SnGe (Imm2) | DFT (LDA) | V/N 27.2 Å3/atom